Calculated properties

- Mg4Pd2GaAl [P-6m2], (11-20) surface, 8.8 Å film: DFT (r2SCAN) E$_{surf}$ 1.19 J/m²
- H$_{2}$MnOCl$_{2}$ [Pnma, no. 62], (100) surface, t$_{film}$ = 13.3 Å: N12 (remark: doubtful: it includes the strain energy of another functional's geometry) E$_{surf}$ 0.13 J/m²
- VTa2NbC4 [R3m], (11-20) surface, 4.6 Å film: DFT (r2SCAN) E$_{surf}$ 3.46 J/m²
- C40 TiSi$_{2}$, (0001) surface, t$_{film}$ = 10.9 Å: WC (remark: doubtful: it includes the strain energy of another functional's geometry) E$_{surf}$ 1.98 J/m²
- BaRhPtIn$_{2}$ [P4/nmm, no. 129], (100) surface, t$_{film}$ = 9.3 Å: SG4 (remark: doubtful: it includes the strain energy of another functional's geometry) E$_{surf}$ 0.92 J/m²
- Bi$_{2}$S$_{2}$Se [Immm, no. 71], (010) surface, t$_{film}$ = 8.3 Å: hybrid DFT (HSE06) E$_{surf}$ 0.25 J/m²
- In$_{2}$Ga$_{3}$PAs$_{4}$ [Imm2, no. 44], (100) surface, t$_{film}$ = 8.2 Å: HSEsol (remark: doubtful: it includes the strain energy of another functional's geometry) E$_{surf}$ 0.68 J/m²
- ScTaGa [P4/nmm, no. 129], (100) surface, t$_{film}$ = 9.7 Å: DFT (r2SCAN) E$_{surf}$ 2.08 J/m²
- fluorite-type PtSn$_{2}$, (311) surface, t$_{film}$ = 5.8 Å: hybrid DFT (HSE06) (remark: doubtful: it includes the strain energy of another functional's geometry) E$_{surf}$ 0.83 J/m²
- Co$_{2}$GaGe$_{2}$ [P$\bar{3}$m1, no. 164], (0001) surface, t$_{film}$ = 14.1 Å: hybrid DFT (HSE06) (remark: doubtful: it includes the strain energy of another functional's geometry) E$_{surf}$ 1.34 J/m²
- Sr2Ir [Fm-3m], (110) surface, 12.6 Å film: DFT (r2SCAN) E$_{surf}$ 0.70 J/m²
- TiPt$_{2}$Zn$_{2}$ [C2/m, no. 12], (001) surface, t$_{film}$ = 13.3 Å: DFT (PBEsol) E$_{surf}$ 1.50 J/m²
- AgCu$_{5}$Zn$_{4}$ [P4/mmm, no. 123], (101) surface, t$_{film}$ = 11.4 Å: hybrid DFT (HSE06) (remark: doubtful: it includes the strain energy of another functional's geometry) E$_{surf}$ 1.34 J/m²
- CoPTe [P2$_{1}$/c, no. 14], (110) surface, t$_{film}$ = 12.2 Å: DFT (PBEsol) E$_{surf}$ 1.32 J/m²
- Ca6Pt5Au [Immm], (001) surface, 7.3 Å film: HISS (remark: doubtful: it includes the strain energy of another functional's geometry) E$_{surf}$ 0.83 J/m²
- Nb$_{5}$Mo [P4/mmm, no. 123], (110) surface, t$_{film}$ = 6.9 Å: hybrid DFT (HSE06) (remark: doubtful: it includes the strain energy of another functional's geometry) E$_{surf}$ 2.49 J/m²